Computed values

- an O vacancy near the interface of amorphous Al2O3 on ZnO(11-20), 0.5 Å into the ZnO from interface 1: TASK (remark: one site in one model; shallow levels aren't counted) thermodynamically stable charge state for EF at the ZnO valence band maximum 2 e, thermodynamically stable charge state at EF = E_CBM in ZnO 0.00 e